r2SCAN+rVV10 gives a surface Rh atom (bonded to 9 Rh, and to Cl and Al of the adsorbate; 0.1 Å above the adsorbate-free surface's top heavy atom) beside reacted AlMe2Cl (split into CH3AlCl (on Rh) and CH3 (on Rh)) on adsorbate-free Rh(111) (adsorption density 1.01 nm⁻²) (remark: other products may be lower) a shortest bond length Rh-Rh of 2.67 Å, a longest bond length Rh-Rh of 2.75 Å, a bond length Rh-Cl (to the adsorbate) of 2.45 Å and a bond length Rh-Al (to the adsorbate) of 2.86 Å.